Simulation summary

Ga₅Sb₄As (R3m, no. 160) by PET-OMat-S (machine-learned potential) -> Voigt–Reuss–Hill shear modulus 29.38 GPa, VRH-averaged elastic modulus E 72.75 GPa, second-order elastic constant C11 90.24 GPa, second-order elastic constant C12 27.16 GPa, second-order elastic constant C13 21.00 GPa, second-order elastic constant C33 98.00 GPa
Ta₂Nb₂AsP₃ (Pmm2, no. 25), ε_[100] = +1.2%, uniaxial by r2SCAN -> longest Ta bond length in the first coordination shell 2.608 Å, average Poisson strain -0.368 %
Ti₂V₃MoN₆ (P3m1, no. 156), under 10 GPa pressure by GFN1-xTB (tight binding) (remark: doubtful: it relaxed to a cell whose proportions differ from the given one's by over 8%) -> atomic volume 8.0 Å^3/atom
Zr₂Se₃Te (Cm, no. 8), -0.5% isotropic strain within the (100) plane by r2SCAN+D3(BJ) (remark: doubtful) -> near-Fermi-level density of states (DOS, window half-width ≈ 0.2 eV) 0.041 states/eV per atom
HfZr3O8 (Immm) by PBE -> atomic volume 13.0 Å^3/atom
GePN₃ (Amm2, no. 38) by LDA -> effective mass of electrons 0.43 m_0
Zr₄HfSe₁₀ (Immm, no. 71) by r2SCAN -> atomic volume 23.7 Å^3/atom
WCrO₆, ultrathin sheet, both in-plane lattice constants changed by +3% by revTPSS (remark: doubtful) -> electron affinity χ 8.15 eV
WSe₃ (Cmcm, no. 63) by r2SCAN -> near-Fermi-level density of states (DOS, window half-width ≈ 0.2 eV) 0.408 states/eV per atom
MgZn2Se3 (Imm2), +4.5% uniaxial strain along [001] by HSE06@PBE -> computed min. direct gap 2.530 eV
CsRbSnBr₆ (F4̄3m, no. 216) by PBE -> density 3.940 g cm⁻³, average distance from each atom to its closest neighbor 2.940 Å, cell length a 11.12 Å, mean first-shell distance at the Br site 2.656 Å
ZnTe, +3.6% (001) biaxial strain, out-of-plane dimension fixed by PET-OMAD-S (machine-learned potential) -> strain-induced change in total energy 22.19 meV atom⁻¹, mean in-plane stress (negative in compression) 3.285 GPa